First-principles data

Within r2SCAN+U, Li5Ni2Fe5O12 (lithium nickel iron oxide) [C2] is found to have a formation enthalpy of -1.8 eV per atom.